First-principles data

DFT-r2SCAN run on LiGaSeS (I212121), +1.5% biaxial strain in the (001) plane, other dimensions held finished: strain energy = 2.654 meV per atom, average in-plane normal stress (+ tensile, − compressive) = 1.266 GPa
DFT (LDA) run on Cs₃PS₃ (R3m), -1.5% axial strain in the [11̄00] direction finished: strain energy = 0.581 meV per atom, uniaxial stress (tension positive) = -0.364 GPa